Computed values

monoclinic ZrO2 (P21/c, no. 14), Te dopant on an O site, oxygen site having 4 zirconium neighbours, mean distance 2.21 Å, excess of spin-up over spin-down worth 1 μB at charge +5 and 0 μB at charge +4, charge +4 relaxed to a metastable form by r2SCAN (remark: it has rearranged away from the named sites; one charge is never the lowest (negative U); an unsure charge correction; such values missed their lab check) => PL FWHM (0 K, electron capture, initial charge +5) 0.46 eV
4H-SiC, interstitial Si, N↑ − N↓ equivalent to 1 μB at q = +3 and 0 μB at q = +2 by r2SCAN (remark: one charge is never the lowest (negative U); such values missed their lab check) => PL FWHM (0 K, electron capture, initial charge +3) 0.38 eV
α-quartz SiO2, vanadium dopant on a Si site, N↑ − N↓ equivalent to 1 μB at q = 0 and 2 μB at q = -1 by r2SCAN (remark: such values missed their lab check) => PL FWHM (0 K, electron capture, initial charge 0) 0.67 eV, emission bandwidth at 0 K for hole capture by a center of charge -1 0.65 eV
diamond cubic Si (Fd-3m), Nb on Si's site, net spin 1 μB at charge 0 and 2 μB at charge -1 by HSE06 (remark: such values missed their lab check) => PL FWHM (0 K, electron capture, initial charge 0) 0.07 eV, emission bandwidth at 0 K for hole capture by a center of charge -1 0.07 eV
wurtzite GaN, Ge dopant on a N site, N↑ − N↓ equivalent to 1 μB at q = 0 and 0 μB at q = -1 by r2SCAN (remark: such values missed their lab check) => PL FWHM (0 K, electron capture, initial charge 0) 0.37 eV, emission bandwidth at 0 K for hole capture by a center of charge -1 0.35 eV
m-HfO2, Au interstitial, N↑ − N↓ equivalent to 1 μB at q = 0 and 0 μB at q = -1 by r2SCAN (remark: one charge is never the lowest (negative U); one vibration describes it poorly; the host also self-traps holes; such values missed their lab check) => emission bandwidth at 0 K for hole capture by a center of charge -1 0.40 eV
zinc-blende SiGe (F-43m), B on Si's site next to a vacancy of Ge, an ordered alloy, net spin 1 μB at charge 0 and 0 μB at charge -1 by HSE06 (remark: the same atoms are lower as another defect; the spin is unsure; such values missed their lab check) => PL FWHM (0 K, electron capture, initial charge 0) 0.06 eV, emission bandwidth at 0 K for hole capture by a center of charge -1 0.05 eV
β-Si3N4 (P63/m), Hg on Si's site, net spin 1 μB at charge -3 and 0 μB at charge -4 by HSE06 (remark: it has rearranged away from the named sites; one charge is never the lowest (negative U); an unsure charge correction; such values missed their lab check) => emission bandwidth at 0 K for hole capture by a center of charge -4 0.47 eV